Calculated properties

According to DFT-HSE06, LaY6MoSi8O28 [P1, triclinic] has a calculated VBM–CBM gap of 4.10 eV. At the DFT-HSE06 level, Sc17SnSe18S18 [P1, triclinic] shows a calculated VBM–CBM gap of 1.14 eV. According to DFT-HSE06, Ca3Dy2O6 [C2/m] (remark: 4f levels left out) has a calculated VBM–CBM gap of 5.57 eV. According to DFT-HSE06, BaThP2 [R-3m] has a calculated VBM–CBM gap of 0.81 eV.